DFT results

Zr₅CSb₃ (#193), structure optimized with r2SCAN; HSE06 + Boltzmann transport with a constant mean free path (remark: the same calculation in r2SCAN missed its lab check); nH(295 K) from the magnitude of the mean Hall coefficient 0.641 ×10²² cm⁻³; Hall mobility μH at 295 K per nanometer of mean free path 3.53 cm2/V·s
O_i in a TaN(001)/a-Al₂O₃/TaN(001) stack with 4.8 extra O atoms/nm², at a depth of 3.3 Å into the electrode from interface 1, 8.0×10¹³ cm⁻²; r²SCAN (remark: one site in one model; only its sign was checked against measurements); electron barrier shift (positive for an increase in effective work function) -0.01 eV
the reaction (CH3)3CNH2* → CH3C(CH3)CH3* + NH2* on N/Ti-terminated TiN(100); rev-vdW-DF2 (remark: this method missed its lab check); activation barrier relative to the adsorbed reactant 1.78 eV; transition-state energy relative to the gas-phase reactant 0.71 eV
fluorine interstitial in low-density a-InGaZnO₄ with a density of 5.53 g cm⁻³, mean over sites, Fermi level at the conduction band minimum, against ½F₂; r²SCAN (remark: a learned potential made the glass; not checked against measurements); formation energy of the defect in the -1 charge state -3.40 eV
Σ = 9 (771)_1/(5̄5̄7)_2 asymmetrical tilt boundary about [11̄0] in f.c.c. silver; r²SCAN (remark: not checked against measurements; a lower structure may exist); separation energy per unit area with respect to the crystal's relaxed free surfaces 1.60 J m⁻²
amorphous In-Ga-Zn oxide (In:Ga:Zn = 3:1:1), O atom (bonded to 1 Ga and 2 Zn; 1.65 Å from the defect) at interstitial H (charge +1; as a hydroxyl; nearest metals Zn at 2.4 Å, Zn at 2.4 Å, In at 2.6 Å, Zn at 2.8 Å and Zn at 2.9 Å); HSE06 on r²SCAN geometries (remark: such values missed their lab check; a learned potential made the glass); electric quadrupole coupling constant C_Q of the O-17 nucleus -3.98 MHz
Si(100)-(2×1) surface with every surface dimer terminated by one H per atom, etch step F2(g) → F (on a further Si and a further Si) + F (on the site's own Si), with the surface's Si-Si parted (the first reaction of F2 near the Si-Ge dimer bond of (*Ge)2(*GeH)SiH; Ge in place of three of the site's Si neighbours), 1.18 nm^2 surface supercell; rev-vdW-DF2//r²SCAN+rVV10 (remark: not checked against measurements); energy of the product relative to the separated reactants -5.92 eV
SiO₂(101) (α-cristobalite) with a surface hydroxyl density of 4.9 nm⁻² in the form of single silanols, etch step (*NH)(*O)2SiF + H2O(g) → (*O)2SiF(OH) + *NH2 (H2O breaking the Si-N back bond; NH in place of one of the site's O neighbours), 1.63 nm^2 surface supercell; r²SCAN+rVV10 (remark: not checked against measurements); E_ads of the reactant prior to reaction (more negative = stronger binding) -0.62 eV; E_rxn at the lowest-energy site found, separated reactants → product -0.14 eV
non-crystalline Al₂O₃ with 7.2 surface OH groups per square nanometer, reaction CH3S* + H2 → MeSH + H* at a full inhibitor layer of methanethiol (bound by MeSH + OH* → CH3S* + H2O; 4.5 per nm²), simulation cell cross-section 1.11 nm²; r²SCAN+rVV10 (remark: one patch of a glass that a learned potential made; the slab has a lower form); partial charge of the reacting Al atom at the transition state from Bader analysis 2.55 e; partial charge of the reacting S atom at the transition state from Bader analysis -0.47 e
acid hydrolysis of the Si–O bond in the SiO₂ cluster model Si(OH)₃-OSi(OH)₃ by aqueous H₃O⁺, associative attack at 1 molar etchant, with 4 more water molecules included explicitly; r²SCAN-D4/SMD//B3LYP-D4 (remark: this method missed its lab check; the change with temperature is unreliable; probably too high, as the hydronium must stay beside the bond); per-bond log10 TST rate (rate in s⁻¹) for 1 M etchant at T = 80 °C -0.3; per-bond log10 TST rate (rate in s⁻¹) for 1 M etchant at T = 160 °C 0.1
non-crystalline In–Ga–Zn oxide with [In]:[Ga]:[Zn] = 2:2:1, O atom (bonded to 1 In and 2 Ga; 2.70 Å from the defect) at interstitial H (charge -1; as H on metal; nearest metals In at 1.7 Å, Ga at 2.5 Å, Ga at 2.6 Å, Zn at 3.2 Å and Ga at 3.3 Å); r²SCAN (remark: not checked against measurements; a learned potential made the glass; usually not the lowest form at this charge; includes a lasting rearrangement of the glass; without the cell's charged background, about 0.2 eV higher per unit of positive charge; with the core hole its sign may differ); O 1s XPS binding energy shift (initial-state approximation) referenced to the mean of all O sites in the defect-free film -0.04 eV; initial-state O 1s core-level binding energy shift relative to the same atom in the defect-free structure -0.06 eV
gaseous SbFCl, name: chlorofluoroantimony; ωB97X-D3(BJ); Sb–F distance 1.911 Å; Sb–Cl distance 2.318 Å; Cl–Sb–F angle 96 deg